{"formula": "MgScTaO5", "sg": "Amm2", "case": "nitrogen dopant on an oxygen site (N_O) (site 2 of 6), 1 in 30", "xc": "HSE06", "computed widest gap in the density of states around E_F [eV]": 2.789, "computed energy gap between occupied and unoccupied states [eV]": 2.201, "total spin magnetic moment of the cell [μB]": 1, "maximum spin magnetic moment on a single atom [μB]": 0.656}
{"formula": "Co4Cu", "sg": "I4/m", "xc": "r²SCAN", "electronic density of states near the Fermi level (within about 0.2 eV) [states/eV per atom]": 0.773, "spin polarization near the Fermi level [%]": -67.12, "maximum spin magnetic moment on a single atom [μB]": 1.923}